DFT (PBEsol) run on single Ta adatom at an A step (with a square microfacet) of Zr(0001) (remark: the adatom is metastable, as it's lower once it enters or rearranges the surface) finished: distance to the nearest Zr atom (at the step's foot) = 2.71 Å, magnitude of its Hirshfeld spin moment (at the step's foot) = 0.00 μB